| Compound | Space group | System | Theory | net spin moment [Bohr magnetons per atom] |
|---|---|---|---|---|
| MnNi5 | Cmmm | +3.38% shear strain between [100] and [010] | PBEsol+SOC | 1.02 |